amorphous In-Ga oxide (In:Ga = 2:1), In atom (bonded to 5 O; 3.89 Å from the defect) at an O vacancy (charge +2; the missing O was bonded to 2 In and 1 Ga; nearest metals Ga at 2.0 Å, In at 2.2 Å, In at 2.6 Å, In at 3.0 Å and Ga at 3.4 Å)
functional: r2SCAN meta-GGA
remark: not checked against measurements; a learned potential made the glass; without the cell's charged background, about 0.2 eV higher per unit of positive charge; with the core hole its sign may differ
initial-state In 1s binding-energy shift (relative to its element's mean in the defect-free film): -0.19 eV
initial-state In 1s binding-energy shift (relative to the same atom without the defect): 0.08 eV

InGaZnO₄ (amorphous, quench rate = 270 K/ps), In atom (bonded to 5 O; 2.77 Å from the defect) at an O vacancy with one H 4.0 Å away (charge +1; as H on metal; the missing O was bonded to 1 In and 2 Zn; the metals nearest to the vacant site are Zn at 1.8 Å, In at 2.2 Å, Zn at 2.3 Å, In at 2.8 Å and Ga at 3.1 Å)
functional: r2SCAN meta-GGA
remark: not checked against measurements; a learned potential made the glass; includes a lasting rearrangement of the glass; without the cell's charged background, about 0.2 eV higher per unit of positive charge; with the core hole its sign may differ
initial-state In 1s binding-energy shift (relative to its element's mean in the defect-free film): 0.38 eV
initial-state In 1s binding-energy shift (relative to the same atom without the defect): 0.13 eV

amorphous mixed oxide of indium, gallium and zinc in the atomic proportions 1:1:4, In atom (bonded to 6 O; 3.59 Å from the defect) at an O vacancy with one H 3.4 Å away (charge -1; as H on metal; the missing O was bonded to 1 Ga and 2 Zn; the metals nearest to the vacant site are Zn at 1.6 Å, Zn at 1.7 Å, Zn at 2.1 Å, Zn at 2.2 Å and Zn at 3.3 Å)
functional: r2SCAN meta-GGA
remark: not checked against measurements; a learned potential made the glass; it may ionize in a larger cell; metals trap two of the electrons, and in HSE06 such forms are almost never as stable as charge +1; includes a lasting rearrangement of the glass; without the cell's charged background, about 0.2 eV higher per unit of positive charge; with the core hole its sign may differ
initial-state In 1s binding-energy shift (relative to its element's mean in the defect-free film): -0.51 eV
initial-state In 1s binding-energy shift (relative to the same atom without the defect): 0.08 eV

a-InGaO (In:Ga = 3:1), In atom (bonded to 6 O; 3.22 Å from the defect) at an O vacancy (charge +2; the missing O was bonded to 2 In and 1 Ga; nearest metals Ga at 2.0 Å, In at 2.5 Å, In at 3.0 Å, In at 3.2 Å and Ga at 3.4 Å)
functional: r2SCAN meta-GGA
remark: not checked against measurements; a learned potential made the glass; includes a lasting rearrangement of the glass; without the cell's charged background, about 0.2 eV higher per unit of positive charge; with the core hole its sign may differ
initial-state In 1s binding-energy shift (relative to its element's mean in the defect-free film): 0.04 eV
initial-state In 1s binding-energy shift (relative to the same atom without the defect): 0.17 eV

amorphous In-Ga-Zn oxide (In:Ga:Zn = 1:4:1), In atom (bonded to 5 O; 3.62 Å from the defect) at an O vacancy holding one H (charge +1; as H on metal; the missing O was bonded to 3 Ga; nearest metals Ga at 1.8 Å, Ga at 2.0 Å, Ga at 2.5 Å, Ga at 3.4 Å and In at 3.6 Å)
functional: r2SCAN meta-GGA
remark: not checked against measurements; a learned potential made the glass; without the cell's charged background, about 0.2 eV higher per unit of positive charge; with the core hole its sign may differ
initial-state In 1s binding-energy shift (relative to its element's mean in the defect-free film): -0.08 eV
initial-state In 1s binding-energy shift (relative to the same atom without the defect): 0.07 eV

a-InZnO (In:Zn = 5:1), In atom (bonded to 5 O; 3.78 Å from the defect) at an O vacancy (charge 0; the missing O was bonded to 3 In; nearest metals In at 1.6 Å, In at 1.9 Å, In at 2.1 Å, In at 3.6 Å and In at 3.6 Å)
functional: r2SCAN meta-GGA
remark: not checked against measurements; a learned potential made the glass; with the core hole its sign may differ
initial-state In 1s binding-energy shift (relative to its element's mean in the defect-free film): -0.01 eV
initial-state In 1s binding-energy shift (relative to the same atom without the defect): 0.02 eV